Simulation summary

TPSS gives a Pb substitutional on Bi in half-Heusler YNiBi (sublattice concentration 1/8) (remark: doubtful: it includes the strain energy of another functional's geometry) a substitution energy E_sub of 0.76 eV.
r2SCAN meta-GGA gives a neutral missing Ti atom in Hf-Ti-Ga compound Hf3Ti2Ga3 (P6_3/mcm, no. 193) (32-atom simulation cell, with respect to the elemental phases) (remark: doubtful: it includes the strain energy of another functional's geometry) a defect formation enthalpy ΔHf of 3.42 eV.
DFT (PBEsol) predicts that a neutral missing N atom (site 8 of 8) in GeSi5N8 (Pm, no. 6) (periodic cell with 28 atoms) has an average displacement of first-nearest-neighbor atoms away from the defect site of -0.043 angstrom and a maximum host-atom displacement of 0.044 angstrom.
r2SCAN meta-GGA gives a neutral missing vanadium atom in AlB2-type vanadium diboride (B-rich case, periodic cell with 24 atoms) a defect formation enthalpy ΔHf of 0.23 eV.